{"compound": "sixth transition state in the aqueous cleavage of the Si-N bond of SiF2-NH in the ring SiF2NH(SiH2NH) (a cluster model of silicon nitride) by water (helped by H3PO4)", "system": "3 further explicit waters, etchant at 1 mol/L, associative path; at this point: Si-N breaks", "method": "ωB97M-V/SMD//B3LYP-D4", "Si-N WBO (bond to leaving group)": 0.20, "IAO charge on the central Si atom [e]": 1.95, "IAO charge on the leaving N [e]": -1.00}
{"compound": "first transition state in the aqueous cleavage of the Si-N bond of Si(NH2)(OH)2-N(SiH3)2 (a cluster model of silicon nitride) by F⁻ with NH4⁺", "system": "3 further explicit waters, etchant at 1 mol/L, its parts already together, associative path; at this point: Si-F forms and H transfer", "method": "ωB97M-V/SMD//B3LYP-D4", "Si-N WBO (bond to leaving group)": 0.68, "IAO charge on the central Si atom [e]": 1.80, "IAO charge on the leaving N [e]": -1.34, "bond order (Wiberg) of the nascent Si–F bond": 0.20}
{"compound": "fourth transition state in the aqueous cleavage of the Si-N bond of Si(NH2)2(OH)-NH2 (a cluster model of silicon nitride) by HO2⁻ (keeping its O-O bond)", "system": "3 further explicit waters, etchant at 1 mol/L, associative path; at this point: Si-N breaks", "method": "ωB97M-V/SMD//B3LYP-D4", "Si-N WBO (bond to leaving group)": 0.10, "IAO charge on the central Si atom [e]": 1.77, "IAO charge on the leaving N [e]": -0.84}
{"compound": "the third transition state in the aqueous cleavage of the Si-N bond of Si(CH3)(NH2)2-NHSiH3 (a cluster model of SiCN) by HF with H3PO4", "system": "3 further explicit waters, etchant at 1 mol/L, its parts already together, associative path; at this point: Si-O forms and H transfer", "method": "ωB97M-V/SMD//B3LYP-D4", "Si-N WBO (bond to leaving group)": 0.54, "IAO charge on the central Si atom [e]": 1.73, "IAO charge on the leaving N [e]": -0.95, "bond order (Wiberg) of the nascent Si–O bond": 0.04}
{"compound": "third transition state in the aqueous cleavage of the Si-N bond of Si(NH2)2(OH)-N(SiH3)2 (a cluster model of silicon nitride) by HF with HCl", "system": "3 further explicit waters, etchant at 1 mol/L, its parts already together, associative path; at this point: Si-O forms", "method": "ωB97M-V/SMD//B3LYP-D4", "Si-N WBO (bond to leaving group)": 0.69, "IAO charge on the central Si atom [e]": 1.83, "IAO charge on the leaving N [e]": -1.34, "bond order (Wiberg) of the nascent Si–O bond": 0.08}
{"compound": "the second intermediate in the aqueous cleavage of the Si-N bond of Si(NH2)3-N(CH3)SiH3 (a cluster model of SiCN) by water", "system": "3 further explicit waters, in pure water, associative path; at this point: adduct", "method": "ωB97M-V/SMD//B3LYP-D4", "Si-N WBO (bond to leaving group)": 0.68, "IAO charge on the leaving N [e]": -1.03, "WBI(Si–O, new bond)": 0.77}
{"compound": "earliest transition state on the aqueous hydrolysis path by water for the Si-N bond of the silicon nitride cluster Si(NH2)3-NH2", "system": "6 further explicit waters, in pure water, associative path; at this point: Si-O forms", "method": "ωB97M-V/SMD//B3LYP-D4", "Si-N WBO (bond to leaving group)": 0.80, "IAO charge on the central Si atom [e]": 1.75, "IAO charge on the leaving N [e]": -1.00, "bond order (Wiberg) of the nascent Si–O bond": 0.14}
{"compound": "first transition state for cleavage of the Si-N bond in the silicon nitride cluster model Si(NH2)F2-N(SiH3)2 by aqueous H2F3⁻", "system": "3 further explicit waters, etchant at 1 mol/L, associative path; at this point: Si-F forms and H transfer", "method": "ωB97M-V/SMD//B3LYP-D4", "Si-N WBO (bond to leaving group)": 0.78, "IAO charge on the central Si atom [e]": 1.93, "IAO charge on the leaving N [e]": -1.34, "bond order (Wiberg) of the nascent Si–F bond": 0.09}
{"compound": "fifth transition state in the aqueous cleavage of the Si-N bond of Si(OSiH3)(NH2)2-NHSiH3 (a cluster model of silicon oxynitride) by H3PO4 with H3O⁺", "system": "3 further explicit waters, etchant at 1 mol/L, its parts already together, associative path; at this point: H transfer", "method": "ωB97M-V/SMD//B3LYP-D4", "Si-N WBO (bond to leaving group)": 0.65, "IAO charge on the central Si atom [e]": 1.81, "IAO charge on the leaving N [e]": -1.09}
{"compound": "seventh transition state in the aqueous cleavage of the Si-N bond of Si(NH2)2(OH)-N(SiH3)2 (a cluster model of silicon nitride) by HF with H3PO4", "system": "3 further explicit waters, etchant at 1 mol/L, its parts already together, associative path; at this point: Si-N breaks", "method": "ωB97M-V/SMD//B3LYP-D4", "Si-N WBO (bond to leaving group)": 0.19, "IAO charge on the central Si atom [e]": 1.85, "IAO charge on the leaving N [e]": -1.14}
{"compound": "fifth transition state in the aqueous cleavage of the Si-N bond of SiF2-NH in the ring SiF2NH(SiH2NH)2 (a cluster model of silicon nitride) by water (helped by H3PO4)", "system": "3 further explicit waters, etchant at 1 mol/L, associative path; at this point: Si-O breaks and 3 H transfers", "method": "ωB97M-V/SMD//B3LYP-D4", "Si-N WBO (bond to leaving group)": 0.54, "IAO charge on the central Si atom [e]": 1.91, "IAO charge on the leaving N [e]": -0.95}
{"compound": "seventh transition state in the aqueous cleavage of the Si-N bond of Si(NH2)3-NHSi(OH)3 (a cluster model of silicon nitride) by HF with H3O⁺", "system": "3 further explicit waters, etchant at 1 mol/L, its parts already together, associative path; at this point: Si-N breaks", "method": "ωB97M-V/SMD//B3LYP-D4", "Si-N WBO (bond to leaving group)": 0.11, "IAO charge on the central Si atom [e]": 1.82, "IAO charge on the leaving N [e]": -1.03}